Relaxed structures from a DFT study of Cu(hfac) adsorbed on Al/Cu-terminated η2-CuAl(001) (axes b < c < a)

They can include metastable forms and reference structures, such as a clean host or a free molecule. Learned potentials proposed many of the starting structures, and made any amorphous part.

A slab (Al72C5Cu67F6HO2), relaxed in rev-vdW-DF2 with the first 96 atoms held:
153
Lattice="12.7364 0 0 -3.9308 11.6078 0 0 0 30" pbc="T T F"
Al 2.988 1.012 6
Al 9.356 1.012 6
Cu 0.957 2.48 6.026
Cu 7.325 2.48 6.026
Al 1.677 4.881 6
Al 8.045 4.881 6
Cu -0.354 6.35 6.026
Cu 6.015 6.35 6.026
Al 0.367 8.75 6
Al 6.735 8.75 6
Cu -1.664 10.219 6.026
Cu 4.704 10.219 6.026
Al 0.236 0.08 6.053
Al 6.604 0.08 6.053
Al -1.074 3.949 6.053
Al 5.294 3.949 6.053
Al -2.385 7.819 6.053
Al 3.984 7.819 6.053
Cu 3.058 3.192 7.314
Cu 9.426 3.192 7.314
Cu 1.748 7.061 7.314
Cu 8.116 7.061 7.314
Cu 0.438 10.931 7.314
Cu 6.806 10.931 7.314
Cu 5.284 1.789 7.399
Cu 11.652 1.789 7.399
Cu 3.973 5.659 7.399
Cu 10.341 5.659 7.399
Cu 2.663 9.528 7.399
Cu 9.031 9.528 7.399
Al 0.909 2.464 8.638
Al 7.277 2.464 8.638
Al -0.401 6.334 8.638
Al 5.967 6.334 8.638
Al -1.711 10.203 8.638
Al 4.657 10.203 8.638
Al 3.487 1.181 8.86
Al 9.855 1.181 8.86
Al 2.177 5.05 8.86
Al 8.545 5.05 8.86
Al 0.866 8.919 8.86
Al 7.235 8.919 8.86
Al 4.754 3.767 9.083
Al 11.123 3.767 9.083
Al 3.444 7.636 9.083
Al 9.812 7.636 9.083
Al 2.134 11.505 9.083
Al 8.502 11.505 9.083
Cu 1.69 0.572 10.321
Cu 8.059 0.572 10.321
Cu 0.38 4.442 10.321
Cu 6.748 4.442 10.321
Cu -0.93 8.311 10.321
Cu 5.438 8.311 10.321
Cu 2.605 3.039 10.406
Cu 8.974 3.039 10.406
Cu 1.295 6.908 10.406
Cu 7.663 6.908 10.406
Cu -0.015 10.777 10.406
Cu 6.353 10.777 10.406
Al 3.986 1.35 11.72
Al 10.354 1.35 11.72
Al 0.37 2.282 11.668
Al 6.738 2.282 11.668
Cu 4.707 3.75 11.694
Cu 11.075 3.75 11.694
Al 2.676 5.219 11.72
Al 9.044 5.219 11.72
Al -0.941 6.151 11.668
Al 5.427 6.151 11.668
Cu 3.397 7.62 11.694
Cu 9.765 7.62 11.694
Al 1.366 9.088 11.72
Al 7.734 9.088 11.72
Al -2.251 10.02 11.668
Al 4.117 10.02 11.668
Cu 2.086 11.489 11.694
Cu 8.455 11.489 11.694
Cu 1.75 0.593 12.982
Cu 8.119 0.593 12.982
Cu 0.44 4.462 12.982
Cu 6.808 4.462 12.982
Cu -0.87 8.331 12.982
Cu 5.498 8.331 12.982
Cu 2.666 3.059 13.067
Cu 9.034 3.059 13.067
Cu 1.355 6.928 13.067
Cu 7.723 6.928 13.067
Cu 0.045 10.798 13.067
Cu 6.413 10.798 13.067
Al 4.659 3.734 14.305
Al 11.028 3.734 14.305
Al 3.349 7.604 14.305
Al 9.717 7.604 14.305
Al 2.039 11.473 14.305
Al 8.407 11.473 14.305
Al 7.224 2.449 14.544
Al 5.898 6.304 14.534
Al 4.596 10.182 14.538
Al 0.911 2.487 14.621
Al -0.458 6.297 14.56
Al -1.731 10.175 14.573
Al 3.474 1.174 14.695
Al 9.804 1.155 14.714
Al 0.836 8.88 14.739
Al 8.486 5.037 14.772
Al 2.106 5.06 14.787
Al 7.175 8.885 14.797
Cu 1.273 0.413 16.034
Cu 11.785 1.841 15.988
Cu 9.174 9.622 16.046
Cu 5.443 1.853 16.057
Cu 4.126 5.692 16.087
Cu 10.486 5.735 16.097
Cu 2.834 9.563 16.077
Cu 7.558 0.406 16.16
Cu -0.093 4.234 16.228
Cu 6.276 4.295 16.169
Cu -1.387 8.17 16.151
Cu 4.994 8.159 16.181
Al 1.345 11.23 17.131
Cu 3.326 1.117 17.163
Cu 9.651 1.16 17.179
Al 3.927 3.464 17.153
Al 10.369 3.509 17.151
Al 2.679 7.331 17.155
Cu 0.729 8.83 17.226
Al 7.68 2.625 17.315
Cu 1.984 4.906 17.313
Cu 8.391 5.024 17.291
Al 0.003 6.454 17.334
Al 6.421 6.501 17.301
Al 9.11 7.426 17.315
Cu 7.088 8.921 17.349
Al 5.12 10.385 17.291
Al 7.798 11.425 17.394
Al -1.286 10.338 17.466
Al 1.141 2.384 17.649
Cu 9.07 9.574 18.62
O 12.415 0.148 19.012
O -1.821 10.217 19.223
C 0.48 1.26 19.39
F 11.237 2.598 19.728
C -1.564 11.283 20.049
C 1.709 0.852 20.113
C -0.344 2.147 20.32
F 0.741 10.69 20.262
F 0.359 3.256 20.685
H 2.113 1.581 20.817
C -0.399 10.993 20.966
F 12.001 1.529 21.459
F -0.651 9.915 21.748
F 3.841 0.421 21.775

A slab (Al72C5Cu67F6HO2), relaxed in rev-vdW-DF2 with the first 96 atoms held:
153
Lattice="12.7364 0 0 -3.9308 11.6078 0 0 0 30" pbc="T T F"
Al 2.988 1.012 6
Al 9.356 1.012 6
Cu 0.957 2.48 6.026
Cu 7.325 2.48 6.026
Al 1.677 4.881 6
Al 8.045 4.881 6
Cu -0.354 6.35 6.026
Cu 6.015 6.35 6.026
Al 0.367 8.75 6
Al 6.735 8.75 6
Cu -1.664 10.219 6.026
Cu 4.704 10.219 6.026
Al 0.236 0.08 6.053
Al 6.604 0.08 6.053
Al -1.074 3.949 6.053
Al 5.294 3.949 6.053
Al -2.385 7.819 6.053
Al 3.984 7.819 6.053
Cu 3.058 3.192 7.314
Cu 9.426 3.192 7.314
Cu 1.748 7.061 7.314
Cu 8.116 7.061 7.314
Cu 0.438 10.931 7.314
Cu 6.806 10.931 7.314
Cu 5.284 1.789 7.399
Cu 11.652 1.789 7.399
Cu 3.973 5.659 7.399
Cu 10.341 5.659 7.399
Cu 2.663 9.528 7.399
Cu 9.031 9.528 7.399
Al 0.909 2.464 8.638
Al 7.277 2.464 8.638
Al -0.401 6.334 8.638
Al 5.967 6.334 8.638
Al -1.711 10.203 8.638
Al 4.657 10.203 8.638
Al 3.487 1.181 8.86
Al 9.855 1.181 8.86
Al 2.177 5.05 8.86
Al 8.545 5.05 8.86
Al 0.866 8.919 8.86
Al 7.235 8.919 8.86
Al 4.754 3.767 9.083
Al 11.123 3.767 9.083
Al 3.444 7.636 9.083
Al 9.812 7.636 9.083
Al 2.134 11.505 9.083
Al 8.502 11.505 9.083
Cu 1.69 0.572 10.321
Cu 8.059 0.572 10.321
Cu 0.38 4.442 10.321
Cu 6.748 4.442 10.321
Cu -0.93 8.311 10.321
Cu 5.438 8.311 10.321
Cu 2.605 3.039 10.406
Cu 8.974 3.039 10.406
Cu 1.295 6.908 10.406
Cu 7.663 6.908 10.406
Cu -0.015 10.777 10.406
Cu 6.353 10.777 10.406
Al 3.986 1.35 11.72
Al 10.354 1.35 11.72
Al 0.37 2.282 11.668
Al 6.738 2.282 11.668
Cu 4.707 3.75 11.694
Cu 11.075 3.75 11.694
Al 2.676 5.219 11.72
Al 9.044 5.219 11.72
Al -0.941 6.151 11.668
Al 5.427 6.151 11.668
Cu 3.397 7.62 11.694
Cu 9.765 7.62 11.694
Al 1.366 9.088 11.72
Al 7.734 9.088 11.72
Al -2.251 10.02 11.668
Al 4.117 10.02 11.668
Cu 2.086 11.489 11.694
Cu 8.455 11.489 11.694
Cu 1.75 0.593 12.982
Cu 8.119 0.593 12.982
Cu 0.44 4.462 12.982
Cu 6.808 4.462 12.982
Cu -0.87 8.331 12.982
Cu 5.498 8.331 12.982
Cu 2.666 3.059 13.067
Cu 9.034 3.059 13.067
Cu 1.355 6.928 13.067
Cu 7.723 6.928 13.067
Cu 0.045 10.798 13.067
Cu 6.413 10.798 13.067
Al 4.659 3.734 14.305
Al 11.028 3.734 14.305
Al 3.349 7.604 14.305
Al 9.717 7.604 14.305
Al 2.039 11.473 14.305
Al 8.407 11.473 14.305
Al 0.845 2.446 14.526
Al -1.752 10.181 14.539
Al 4.57 10.199 14.528
Al 7.244 2.458 14.589
Al -0.457 6.313 14.55
Al 5.933 6.314 14.562
Al 3.443 1.17 14.739
Al 2.126 5.038 14.717
Al 7.21 8.937 14.707
Al 9.811 1.138 14.768
Al 8.498 5.016 14.793
Al 0.826 8.899 14.796
Cu 4.116 5.695 15.994
Cu 5.026 8.178 16.034
Cu 5.429 1.864 16.071
Cu 11.811 1.854 16.069
Cu 6.288 4.324 16.11
Cu 10.486 5.725 16.088
Cu 2.865 9.513 16.143
Cu 9.222 9.592 16.055
Cu 1.241 0.414 16.15
Cu 7.591 0.429 16.185
Cu -0.094 4.289 16.16
Cu -1.356 8.139 16.185
Cu 3.359 1.101 17.228
Al 1.407 2.627 17.239
Al 10.35 3.522 17.155
Cu 2.057 4.993 17.187
Al 9.047 7.405 17.177
Cu 7.117 8.927 17.178
Al 1.425 11.241 17.163
Al 7.766 11.279 17.16
Cu 9.693 1.149 17.285
Al 0.151 6.492 17.283
Cu 0.816 8.823 17.331
Al -1.226 10.326 17.295
Al 5.094 10.339 17.279
Al 7.672 2.621 17.43
Al 4.082 3.532 17.41
Cu 8.368 5.046 17.35
Al 6.311 6.607 17.448
Al 3.042 7.328 17.613
Cu 6.417 4.37 18.687
O 5.524 6.426 19.039
O 4.54 3.723 19.19
C 4.195 6.814 19.385
F 4.958 9.067 19.801
C 3.681 4.397 20.019
C 3.465 5.728 20.085
F 2.273 2.479 20.278
C 4.29 7.997 20.347
F 3.052 8.448 20.689
H 2.695 6.048 20.789
C 2.969 3.449 20.956
F 4.944 7.711 21.499
F 3.857 2.79 21.741
F 2.082 4.069 21.765

A slab (Al72C5Cu67F6HO2), relaxed in rev-vdW-DF2 with the first 96 atoms held:
153
Lattice="12.7364 0 0 -3.9308 11.6078 0 0 0 30" pbc="T T F"
Al 2.988 1.012 6
Al 9.356 1.012 6
Cu 0.957 2.48 6.026
Cu 7.325 2.48 6.026
Al 1.677 4.881 6
Al 8.045 4.881 6
Cu -0.354 6.35 6.026
Cu 6.015 6.35 6.026
Al 0.367 8.75 6
Al 6.735 8.75 6
Cu -1.664 10.219 6.026
Cu 4.704 10.219 6.026
Al 0.236 0.08 6.053
Al 6.604 0.08 6.053
Al -1.074 3.949 6.053
Al 5.294 3.949 6.053
Al -2.385 7.819 6.053
Al 3.984 7.819 6.053
Cu 3.058 3.192 7.314
Cu 9.426 3.192 7.314
Cu 1.748 7.061 7.314
Cu 8.116 7.061 7.314
Cu 0.438 10.931 7.314
Cu 6.806 10.931 7.314
Cu 5.284 1.789 7.399
Cu 11.652 1.789 7.399
Cu 3.973 5.659 7.399
Cu 10.341 5.659 7.399
Cu 2.663 9.528 7.399
Cu 9.031 9.528 7.399
Al 0.909 2.464 8.638
Al 7.277 2.464 8.638
Al -0.401 6.334 8.638
Al 5.967 6.334 8.638
Al -1.711 10.203 8.638
Al 4.657 10.203 8.638
Al 3.487 1.181 8.86
Al 9.855 1.181 8.86
Al 2.177 5.05 8.86
Al 8.545 5.05 8.86
Al 0.866 8.919 8.86
Al 7.235 8.919 8.86
Al 4.754 3.767 9.083
Al 11.123 3.767 9.083
Al 3.444 7.636 9.083
Al 9.812 7.636 9.083
Al 2.134 11.505 9.083
Al 8.502 11.505 9.083
Cu 1.69 0.572 10.321
Cu 8.059 0.572 10.321
Cu 0.38 4.442 10.321
Cu 6.748 4.442 10.321
Cu -0.93 8.311 10.321
Cu 5.438 8.311 10.321
Cu 2.605 3.039 10.406
Cu 8.974 3.039 10.406
Cu 1.295 6.908 10.406
Cu 7.663 6.908 10.406
Cu -0.015 10.777 10.406
Cu 6.353 10.777 10.406
Al 3.986 1.35 11.72
Al 10.354 1.35 11.72
Al 0.37 2.282 11.668
Al 6.738 2.282 11.668
Cu 4.707 3.75 11.694
Cu 11.075 3.75 11.694
Al 2.676 5.219 11.72
Al 9.044 5.219 11.72
Al -0.941 6.151 11.668
Al 5.427 6.151 11.668
Cu 3.397 7.62 11.694
Cu 9.765 7.62 11.694
Al 1.366 9.088 11.72
Al 7.734 9.088 11.72
Al -2.251 10.02 11.668
Al 4.117 10.02 11.668
Cu 2.086 11.489 11.694
Cu 8.455 11.489 11.694
Cu 1.75 0.593 12.982
Cu 8.119 0.593 12.982
Cu 0.44 4.462 12.982
Cu 6.808 4.462 12.982
Cu -0.87 8.331 12.982
Cu 5.498 8.331 12.982
Cu 2.666 3.059 13.067
Cu 9.034 3.059 13.067
Cu 1.355 6.928 13.067
Cu 7.723 6.928 13.067
Cu 0.045 10.798 13.067
Cu 6.413 10.798 13.067
Al 4.659 3.734 14.305
Al 11.028 3.734 14.305
Al 3.349 7.604 14.305
Al 9.717 7.604 14.305
Al 2.039 11.473 14.305
Al 8.407 11.473 14.305
Al 7.237 2.442 14.539
Al 0.822 2.46 14.528
Al 5.902 6.315 14.526
Al -0.435 6.327 14.589
Al -1.745 10.183 14.562
Al 4.601 10.182 14.55
Al 3.462 1.198 14.707
Al 8.501 5.039 14.738
Al 7.184 8.907 14.717
Al 9.815 1.161 14.796
Al 2.132 5.007 14.768
Al 0.819 8.885 14.793
Cu 1.278 0.439 16.035
Cu 9.173 9.563 15.995
Cu 11.854 1.774 16.143
Cu 5.474 1.853 16.055
Cu 6.298 4.282 16.15
Cu 4.132 5.723 16.069
Cu 10.487 5.733 16.07
Cu -1.39 8.193 16.11
Cu 2.807 9.594 16.089
Cu 7.632 0.4 16.185
Cu -0.088 4.298 16.185
Cu 4.964 8.158 16.16
Cu 3.368 1.188 17.178
Al 4.018 3.54 17.16
Al 10.414 3.502 17.162
Cu 8.417 4.97 17.227
Al 6.464 6.495 17.239
Al 2.671 7.391 17.154
Cu 7.115 8.861 17.187
Al 1.368 11.274 17.177
Cu 9.804 1.084 17.331
Al 1.346 2.6 17.279
Al 7.762 2.587 17.295
Cu 2.014 5.018 17.285
Al 5.209 10.361 17.282
Al -0.007 6.49 17.43
Al 9.139 7.4 17.409
Cu 0.689 8.915 17.351
Al -1.369 10.476 17.45
Al 8.098 11.197 17.613
Cu -1.263 8.237 18.687
O -2.157 10.293 19.04
O 9.597 7.588 19.189
C -3.487 10.679 19.387
F 1.205 1.323 19.807
C 8.736 8.261 20.016
C 8.519 9.591 20.083
C 0.536 0.253 20.35
F 7.323 6.345 20.269
F 12.032 0.704 20.687
H 7.748 9.91 20.786
C 8.02 7.312 20.951
F -2.747 11.575 21.505
F 8.904 6.649 21.737
F 7.132 7.932 21.758

A slab (Al72C5Cu67F6HO2), relaxed in rev-vdW-DF2 with the first 96 atoms held:
153
Lattice="12.7364 0 0 -3.9308 11.6078 0 0 0 30" pbc="T T F"
Al 2.988 1.012 6
Al 9.356 1.012 6
Cu 0.957 2.48 6.026
Cu 7.325 2.48 6.026
Al 1.677 4.881 6
Al 8.045 4.881 6
Cu -0.354 6.35 6.026
Cu 6.015 6.35 6.026
Al 0.367 8.75 6
Al 6.735 8.75 6
Cu -1.664 10.219 6.026
Cu 4.704 10.219 6.026
Al 0.236 0.08 6.053
Al 6.604 0.08 6.053
Al -1.074 3.949 6.053
Al 5.294 3.949 6.053
Al -2.385 7.819 6.053
Al 3.984 7.819 6.053
Cu 3.058 3.192 7.314
Cu 9.426 3.192 7.314
Cu 1.748 7.061 7.314
Cu 8.116 7.061 7.314
Cu 0.438 10.931 7.314
Cu 6.806 10.931 7.314
Cu 5.284 1.789 7.399
Cu 11.652 1.789 7.399
Cu 3.973 5.659 7.399
Cu 10.341 5.659 7.399
Cu 2.663 9.528 7.399
Cu 9.031 9.528 7.399
Al 0.909 2.464 8.638
Al 7.277 2.464 8.638
Al -0.401 6.334 8.638
Al 5.967 6.334 8.638
Al -1.711 10.203 8.638
Al 4.657 10.203 8.638
Al 3.487 1.181 8.86
Al 9.855 1.181 8.86
Al 2.177 5.05 8.86
Al 8.545 5.05 8.86
Al 0.866 8.919 8.86
Al 7.235 8.919 8.86
Al 4.754 3.767 9.083
Al 11.123 3.767 9.083
Al 3.444 7.636 9.083
Al 9.812 7.636 9.083
Al 2.134 11.505 9.083
Al 8.502 11.505 9.083
Cu 1.69 0.572 10.321
Cu 8.059 0.572 10.321
Cu 0.38 4.442 10.321
Cu 6.748 4.442 10.321
Cu -0.93 8.311 10.321
Cu 5.438 8.311 10.321
Cu 2.605 3.039 10.406
Cu 8.974 3.039 10.406
Cu 1.295 6.908 10.406
Cu 7.663 6.908 10.406
Cu -0.015 10.777 10.406
Cu 6.353 10.777 10.406
Al 3.986 1.35 11.72
Al 10.354 1.35 11.72
Al 0.37 2.282 11.668
Al 6.738 2.282 11.668
Cu 4.707 3.75 11.694
Cu 11.075 3.75 11.694
Al 2.676 5.219 11.72
Al 9.044 5.219 11.72
Al -0.941 6.151 11.668
Al 5.427 6.151 11.668
Cu 3.397 7.62 11.694
Cu 9.765 7.62 11.694
Al 1.366 9.088 11.72
Al 7.734 9.088 11.72
Al -2.251 10.02 11.668
Al 4.117 10.02 11.668
Cu 2.086 11.489 11.694
Cu 8.455 11.489 11.694
Cu 1.75 0.593 12.982
Cu 8.119 0.593 12.982
Cu 0.44 4.462 12.982
Cu 6.808 4.462 12.982
Cu -0.87 8.331 12.982
Cu 5.498 8.331 12.982
Cu 2.666 3.059 13.067
Cu 9.034 3.059 13.067
Cu 1.355 6.928 13.067
Cu 7.723 6.928 13.067
Cu 0.045 10.798 13.067
Cu 6.413 10.798 13.067
Al 4.659 3.734 14.305
Al 11.028 3.734 14.305
Al 3.349 7.604 14.305
Al 9.717 7.604 14.305
Al 2.039 11.473 14.305
Al 8.407 11.473 14.305
Al 7.195 2.443 14.5
Al -1.779 10.163 14.525
Al 4.595 10.174 14.532
Al 0.874 2.443 14.56
Al -0.421 6.322 14.595
Al 5.91 6.319 14.554
Al 3.469 1.145 14.718
Al 8.492 5.03 14.725
Al 9.771 1.152 14.847
Al 2.113 5.046 14.79
Al 0.804 8.932 14.764
Al 7.175 8.905 14.78
Cu 11.796 1.845 16.007
Cu 10.485 5.712 16.032
Cu 1.251 0.412 16.113
Cu 5.47 1.84 16.069
Cu -0.061 4.248 16.107
Cu 4.114 5.708 16.088
Cu 2.825 9.573 16.068
Cu 9.191 9.585 16.084
Cu 7.622 0.418 16.171
Cu 6.25 4.297 16.167
Cu -1.389 8.136 16.181
Cu 4.976 8.163 16.18
Al 2.655 7.358 17.144
Cu 3.384 1.098 17.188
Al 7.753 2.649 17.21
Al 3.977 3.485 17.165
Cu 8.369 5.03 17.197
Al 9.073 7.384 17.167
Al 1.417 11.235 17.17
Al 10.399 3.579 17.316
Cu 1.999 4.957 17.345
Al 6.393 6.502 17.322
Cu 0.715 8.843 17.282
Cu 7.099 8.908 17.302
Al -1.265 10.345 17.273
Al 5.136 10.387 17.289
Al 7.848 11.321 17.275
Cu 9.741 1.183 17.455
Al 1.344 2.479 17.471
Al -0.039 6.449 17.462
Cu -0.041 4.297 18.677
O 10.82 3.427 19.076
O 0.76 2.304 19.188
C 10.414 2.071 19.316
C 0.068 1.282 19.737
C 11.448 1.147 19.784
F 8.195 2.837 19.902
F -1.847 11.599 19.949
H 11.076 0.278 20.331
C 9.271 2.092 20.323
C 0.926 0.36 20.58
F 8.797 0.844 20.583
F -3.644 10.824 20.924
F 9.637 2.633 21.514
F 1.31 0.977 21.725
